Computed values

- hexagonal SrSe (strontium selenide) (No. 194): DFT-LDA elastic stiffness c33 106.8 GPa, elastic stiffness c44 32.61 GPa, polycrystalline Poisson's ratio ν (Hill average) 0.256, longitudinal wave velocity of the polycrystalline aggregate 4.281 km/s, polycrystalline transverse sound velocity 2.452 km/s, Debye temperature Θ_D from the average sound velocity 263.1 K
- tetragonal ZrNbGa2Sb2 (zirconium niobium gallium antimonide) (No. 99): HSE06 hybrid DFT elastic stiffness c33 176.4 GPa, elastic stiffness c44 69.89 GPa, polycrystalline Poisson's ratio ν (Hill average) 0.263, longitudinal wave velocity of the polycrystalline aggregate 4.973 km/s, polycrystalline transverse sound velocity 2.821 km/s, Debye temperature Θ_D from the average sound velocity 342.6 K
- trigonal InGeO3 (No. 162): DFT-LDA elastic stiffness c33 147.3 GPa, elastic stiffness c44 31.52 GPa, polycrystalline Poisson's ratio ν (Hill average) 0.327, longitudinal wave velocity of the polycrystalline aggregate 5.658 km/s, polycrystalline transverse sound velocity 2.871 km/s, Debye temperature Θ_D from the average sound velocity 395.5 K
- In3Al2NSb4 (R3m): DFT (PBEsol) elastic stiffness c33 100.2 GPa, elastic stiffness c44 18.01 GPa, polycrystalline Poisson's ratio ν (Hill average) 0.356, longitudinal wave velocity of the polycrystalline aggregate 3.694 km/s, polycrystalline transverse sound velocity 1.745 km/s, Debye temperature Θ_D from the average sound velocity 192.1 K
- tetragonal Y4Si2N (No. 139): DFT (PBEsol) elastic stiffness c33 162.7 GPa, elastic stiffness c44 34.77 GPa, polycrystalline Poisson's ratio ν (Hill average) 0.266, longitudinal wave velocity of the polycrystalline aggregate 5.875 km/s, polycrystalline transverse sound velocity 3.320 km/s, Debye temperature Θ_D from the average sound velocity 392.6 K
- Sc3Ru3BP2 (P-62m): DFT (PBEsol) elastic stiffness c33 252.4 GPa, elastic stiffness c44 135.8 GPa, polycrystalline Poisson's ratio ν (Hill average) 0.245, longitudinal wave velocity of the polycrystalline aggregate 7.131 km/s, polycrystalline transverse sound velocity 4.142 km/s, Debye temperature Θ_D from the average sound velocity 571.3 K
- rhombohedral Ga2B2As3Sb (No. 160): r2SCAN meta-GGA elastic stiffness c33 214.9 GPa, elastic stiffness c44 56.22 GPa, polycrystalline Poisson's ratio ν (Hill average) 0.208, empirically estimated Vickers hardness 9.701 GPa, longitudinal wave velocity of the polycrystalline aggregate 5.647 km/s, polycrystalline transverse sound velocity 3.430 km/s
- tetragonal intermetallic CaOs2Al3 (No. 123): HSE06 hybrid DFT elastic stiffness c33 142.7 GPa, elastic stiffness c44 84.97 GPa, polycrystalline Poisson's ratio ν (Hill average) 0.217, longitudinal wave velocity of the polycrystalline aggregate 5.253 km/s, polycrystalline transverse sound velocity 3.158 km/s, Debye temperature Θ_D from the average sound velocity 408.4 K
- LaGaAl (P63/mmc): HSE06 hybrid DFT elastic stiffness c33 101.2 GPa, elastic stiffness c44 57.53 GPa, polycrystalline Poisson's ratio ν (Hill average) 0.174, longitudinal wave velocity of the polycrystalline aggregate 5.222 km/s, polycrystalline transverse sound velocity 3.281 km/s, Debye temperature Θ_D from the average sound velocity 369.5 K
- trigonal LiBiF6 (lithium hexafluorobismuthate) (No. 149): DFT (PBEsol) elastic stiffness c33 55.93 GPa, elastic stiffness c44 14.30 GPa, polycrystalline Poisson's ratio ν (Hill average) 0.236, longitudinal wave velocity of the polycrystalline aggregate 2.901 km/s, polycrystalline transverse sound velocity 1.706 km/s, Debye temperature Θ_D from the average sound velocity 237.3 K
- trigonal Ta5VC3 (tantalum vanadium carbide) (No. 156): DFT (PBEsol) elastic stiffness c33 505.4 GPa, elastic stiffness c44 124.1 GPa, polycrystalline Poisson's ratio ν (Hill average) 0.268, longitudinal wave velocity of the polycrystalline aggregate 5.723 km/s, polycrystalline transverse sound velocity 3.223 km/s, Debye temperature Θ_D from the average sound velocity 452.3 K
- rhombohedral Co4As3PSeS3 (No. 146): DFT (PBEsol) elastic stiffness c33 292.0 GPa, elastic stiffness c44 138.4 GPa, ω_max(Γ) of the simulation cell 399.8 cm⁻¹, excess enthalpy over a mechanical mixture of R3 Co4P4SeS3 and R3 Co4As4SeS3 -3.170 meV per atom, polycrystalline Poisson's ratio ν (Hill average) 0.199, longitudinal wave velocity of the polycrystalline aggregate 6.940 km/s
- tetragonal intermetallic Hf2RhAu3 (No. 99): DFT (PBEsol) elastic stiffness c33 322.7 GPa, elastic stiffness c44 74.39 GPa, polycrystalline Poisson's ratio ν (Hill average) 0.402
- tetragonal Ag2CuSnS4 (silver copper tin sulfide) (No. 82): DFT (PBEsol) elastic stiffness c33 82.67 GPa, elastic stiffness c44 24.09 GPa, polycrystalline Poisson's ratio ν (Hill average) 0.391, longitudinal wave velocity of the polycrystalline aggregate 4.301 km/s, polycrystalline transverse sound velocity 1.820 km/s, Debye temperature Θ_D from the average sound velocity 220.5 K
- tetragonal K2MgCdSb2 (potassium magnesium cadmium antimonide) (No. 115): DFT (PBEsol) elastic stiffness c33 37.43 GPa, elastic stiffness c44 10.98 GPa, polycrystalline Poisson's ratio ν (Hill average) 0.253, longitudinal wave velocity of the polycrystalline aggregate 3.296 km/s, polycrystalline transverse sound velocity 1.897 km/s, Debye temperature Θ_D from the average sound velocity 199.4 K
- tetragonal intermetallic YRh4CuGa2 (No. 123): DFT (PBEsol) elastic stiffness c33 258.9 GPa, elastic stiffness c44 74.51 GPa, polycrystalline Poisson's ratio ν (Hill average) 0.332, longitudinal wave velocity of the polycrystalline aggregate 5.222 km/s, polycrystalline transverse sound velocity 2.620 km/s, Debye temperature Θ_D from the average sound velocity 359.1 K
- tetragonal YCoBN (No. 129): HSE06 hybrid DFT elastic stiffness c33 324.3 GPa, elastic stiffness c44 119.6 GPa, polycrystalline Poisson's ratio ν (Hill average) 0.275, longitudinal wave velocity of the polycrystalline aggregate 7.471 km/s, polycrystalline transverse sound velocity 4.160 km/s, Debye temperature Θ_D from the average sound velocity 619.2 K
- tetragonal intermetallic Mg5PdZn (No. 123): SG4 elastic stiffness c33 66.47 GPa, elastic stiffness c44 41.97 GPa, polycrystalline Poisson's ratio ν (Hill average) 0.268, longitudinal wave velocity of the polycrystalline aggregate 5.088 km/s, polycrystalline transverse sound velocity 2.866 km/s, Debye temperature Θ_D from the average sound velocity 350.8 K
- trigonal intermetallic Ta4W2Ti3 (No. 164): DFT (PBEsol) elastic stiffness c33 275.5 GPa, elastic stiffness c44 59.48 GPa, polycrystalline Poisson's ratio ν (Hill average) 0.362, longitudinal wave velocity of the polycrystalline aggregate 4.489 km/s, polycrystalline transverse sound velocity 2.088 km/s, Debye temperature Θ_D from the average sound velocity 274.1 K
- Zr2Si2TeSe (P4mm): DFT (PBEsol) elastic stiffness c33 82.26 GPa, elastic stiffness c44 68.06 GPa, product of resistivity and electron mean free path, averaged over directions 77.72 10⁻¹⁶ Ω m², ρ_0λ within the basal plane 55.11 10⁻¹⁶ Ω m², polycrystalline Poisson's ratio ν (Hill average) 0.198, longitudinal wave velocity of the polycrystalline aggregate 5.257 km/s
- RbLiPdF6 (P312): DFT (PBEsol) elastic stiffness c33 44.40 GPa, elastic stiffness c44 13.46 GPa, polycrystalline Poisson's ratio ν (Hill average) 0.305, longitudinal wave velocity of the polycrystalline aggregate 3.467 km/s, polycrystalline transverse sound velocity 1.837 km/s, Debye temperature Θ_D from the average sound velocity 241.3 K
- rhombohedral NiSnSb (nickel tin antimonide) (No. 166): DFT (PBEsol) elastic stiffness c33 102.2 GPa, elastic stiffness c44 37.66 GPa, direction-averaged Drude plasma frequency 5.613 eV, basal-plane Drude plasma energy ħω_p 5.386 eV, Drude plasma frequency for light polarized along c 6.041 eV, product of resistivity and electron mean free path, averaged over directions 11.38 10⁻¹⁶ Ω m²
- ZrSiC2 (P3m1): DFT (PBEsol) elastic stiffness c33 224.3 GPa, elastic stiffness c44 33.24 GPa, polycrystalline Poisson's ratio ν (Hill average) 0.356, longitudinal wave velocity of the polycrystalline aggregate 7.211 km/s, polycrystalline transverse sound velocity 3.412 km/s, Debye temperature Θ_D from the average sound velocity 484.4 K
- tetragonal intermetallic LaRhNiGa2 (No. 119): HSE06 hybrid DFT elastic stiffness c33 138.6 GPa, elastic stiffness c44 53.15 GPa, polycrystalline Poisson's ratio ν (Hill average) 0.303, longitudinal wave velocity of the polycrystalline aggregate 4.543 km/s, polycrystalline transverse sound velocity 2.415 km/s, Debye temperature Θ_D from the average sound velocity 305.2 K